Calculated properties

When thermal atomic layer deposition of molybdenum on Mo(321) from Mo(η3-allyl)Cp(CO)2 with HCOOH as the co-reactant (doses: 10 Pa for 2 s then 100 Pa for 10 s, with 5 s purges) is calculated with a mean-field microkinetic model on r2SCAN+rVV10//rev-vdW-DF2 (worse than guessing on published processes) (remark: this model missed its lab check; every site acts as a step edge in the model; the precursor already loosens a ligand as it lands; the model has no sink for the precursor's carbon, so any that stays limits growth; saturation is unsure, as dense layers rebuild the surface; no growth of Mo, with solid C favoured; that may be false, as this functional puts deposition too far uphill; not yet steady), the net growth per cycle (GPC) of Mo at 200 °C is 0.00 atoms/nm².